BN [F-43m], Cu on B's site, charge -1, spin 1/2, about Cs symmetry, nucleus: B with 4 N at 1.51 to 1.59 Å, 2.57 Å from the atom with the most spin, mean of 2 alike by hybrid DFT (HSE06) → quadrupole coupling eQVzz/h of ¹¹B -0.57 MHz, field-gradient asymmetry η 0.39, net spin on the atom (in its Voronoi cell) 0.002 electrons, net p spin on the atom (in its PAW sphere) -0.002 electrons